Simulation summary

PtZnGe in F-43m, (111) surface; RPBE (remark: on the Ge side of (111), next to Ge, at a higher saddle than the lowest, with the bond at 1.45 Å); RPBE transition-state energy for O<sub>2</sub> dissociation -0.26 eV